DFT results

| Compound | Symmetry | System | Functional | Remark | Result |
|---|---|---|---|---|---|
| Y2ScGa9 | P4/mmm | neutral gallium-site vacancy (VGa) (site 3 of 4), supercell size: 48 atoms, reference: pure elements | r2SCAN+SOC | doubtful: it includes the strain energy of another functional's geometry | E_form 0.70 eV |
| CdZn2STe2 | I-4m2 | (100) surface, 4.2 Å film | HSE | - | γ_surf 0.19 J m-2 |
| SrMgAgZn | R3m | neutral Mg-on-Ag antisite, 32-atom cell | r²SCAN | - | average outward movement of the atoms coordinating the defect site 0.052 Å; largest displacement of a host atom 0.151 Å |
| Rb2LiLuCl6 | Fm-3m | - | LDA | doubtful: it includes the strain energy of another functional's geometry | formation energy per atom -2.28 eV per atom |
| PdNi2 | Immm | - | GGA-PBEsol | - | density of states N(E) averaged over approximately E_F ± 0.2 eV 1.625 states/eV per atom; mean carrier speed at the Fermi energy 2.493 10⁵ m/s; DOS spin polarization near E_F -80.46 %; max. atomic spin moment m_s 0.724 μ_B |
| Ag3Cu4 | I4/mmm | - | HSE12s | - | calculated band gap 0.00 eV |
| Hf4Ag3PdCu4 | I4mm | - | HSE | - | volume per atom 16.7 Å^3/atom |
| SrGa6 | P4/nbm | (101) surface, 9.5 Å film | HSE | doubtful: the cells may differ in a second way, such as a distortion that only some of them made, so their differences needn't come from the stated change | work function Φ 3.81 eV |